Computed values

Q: What does HSE06 give for AlIn2Sr2 (space group No. 12)?
A: The calculated band-gap energy is 0.00 eV.